Crystal, System, Functional, Remark, Fermi level above the 4H-SiC VBM at which charge states +1 and -1 have equal formation energy [eV]
H_i near the SiO2/4H-SiC interface on the polar c-plane faces, "4.6 Å into the 4H-SiC from interface 1, the Si face, (0001), of 4H-SiC against SiO2, bonded to 1 C + 1 Si at charge +1, bonded to 3 Si at charge -1", HISS, one site in one model; its depth differs with its charge; the same calculation in HSE06 missed its lab check, 2.11